Calculated properties

orthorhombic BaCaIr2Ge6 in Amm2, at 3 GPa
functional: GGA-PBEsol
minimum optical phonon frequency ω_min at the Γ point (imaginary modes negative): 78.79 cm⁻¹

Co2Si in P-62m
functional: BEEF-vdW
calculated band gap Eg: 0.00 eV
expt.: Co2Si (Pnma): band gap = 0 eV (metallic, no gap)

rhombohedral HgInPS in R3m
functional: QSGW
calculated Eg (direct): 1.097 eV

hexagonal Na3Ba3P2Sb in P-62m
functional: GGA-PBEsol
electron effective mass: 0.31 mₑ

orthorhombic Ti2Zr2BiSb in Cmcm
functional: SOGGA
calculated band gap Eg: 0.00 eV

SrSc2TiO6 in P-3m1
functional: r²SCAN
electron effective mass: 2.20 mₑ

tetragonal LiSr2AuO4 in P4/mmm
functional: PET-OMat-S+D3(BJ) (machine-learned potential)
G_Hill: 47.62 GPa
Young's modulus (Voigt–Reuss–Hill average): 122.1 GPa
elastic modulus C11: 234.3 GPa
elastic modulus C12: 59.96 GPa
elastic modulus C13: 29.14 GPa
elastic modulus C33: 158.4 GPa

SrNiAuCd in R3m, +4.5% biaxial strain in the (11-20) plane
functional: r2SCAN+SOC
average DOS within approximately ±0.2 eV of the Fermi level: 0.451 states/eV per atom
Fermi-surface average of vF: 5.238 10⁵ m/s

tetragonal SrCu2O2 in I4_1/amd
functional: LDA
atomic volume: 13.7 Å³ per atom

monoclinic CdZn5SSe5 in Pm
functional: MACE-MPA-0+D3(BJ) (machine-learned potential)
G_Hill: 23.83 GPa
Young's modulus (Voigt–Reuss–Hill average): 63.42 GPa
VRH Poisson's ratio: 0.331
longitudinal sound speed in the polycrystalline material: 4.266 km/s
polycrystalline transverse sound velocity: 2.145 km/s
Debye temperature derived from elastic moduli: 251.3 K

InGaS2 in P21/m, +0.8% biaxial strain in the (010) plane
functional: HSE
longest Ga–X distance (X = first-shell neighbor): 2.369 Å
out-of-plane strain ε⊥ for the (010) orientation: -0.073 %

tetragonal NbVSi in P4/nmm
functional: MACE-MPA-0 (machine-learned potential)
minimum optical phonon frequency ω_min at the Γ point (imaginary modes negative): 101.2 cm⁻¹

triclinic BaB2ZrS3O3 in P1
functional: MACE-MPA-0 (machine-learned potential)
B0: 59 GPa

Pb2Fe2OS2F2 in I4/mmm
functional: PET-OMat-S (machine-learned potential)
remark: without LO-TO splitting
highest-frequency Γ mode without LO–TO splitting: 519 cm⁻¹

orthorhombic YNiB2 in Amm2
functional: HSE
remark: without LO-TO splitting
highest-frequency Γ mode without LO–TO splitting: 1038 cm⁻¹

trigonal GaAlBAs3 in P3m1
functional: GGA-PBEsol
remark: doubtful: two programs disagree under PBEsol
lattice thermal conductivity κL along c at 300 K: 20.38 W/(m·K)